DFT results

Q: What does r²SCAN ΔSCF on r²SCAN+rVV10 geometries give for a Si atom (bonded to O and 3 C) of intact adsorbed SiMe3(OMe) on unpassivated silicon (100) in the p(2×2) tilted-dimer structure (adsorbed at an areal density of 0.85/nm²) (remark: its lab check passed, but had no case like this; at best metastable, as a reacted form is lower)?
A: The BE(Si 2p3/2) relative to E_vac of the surface prior to adsorption (single-line experimental calibration) is 107.08 eV, the Si 2p3/2 chemical shift referenced to the substrate's own Si 2p3/2 line is 2.84 eV, the initial-state term of ΔEB(Si 2p3/2) relative to the substrate line is 1.08 eV and the screening component of the substrate-referenced silicon 2p3/2 binding-energy shift is 1.76 eV.